1. VSi₂ (space group P6₂22, hexagonal), phosphorus hopping between interstitial positions, P kick-out mechanism on the Si sublattice, rate-limiting saddle for three-dimensional diffusion, 5 Si and 5 V around P, host Si relaxed off-site: r²SCAN minimum P-Si distance 2.23 Å, minimum P-V distance 2.38 Å, P offset from the closest perfect-lattice Si position (a vacancy) 0.23 Å